Within G0W0@r2SCAN, orthorhombic barium disilicate is found to have a bandgap calculated with G0W0 of 8.06 eV.

cubic Ti₂OsIr₂Ge₂ (space group F4̄3m) was studied in r²SCAN, where its formation energy per atom equals -0.71 eV/atom.